* Cu at the Σ19 (116)[1-10] symmetric tilt grain boundary in bcc Mo, 0.61 nm² per solute atom: RPBE (remark: the same calculation in r2SCAN missed its lab check) segregation energy from a substitutional site in bulk Mo (negative if bound) (most stable site) -1.16 eV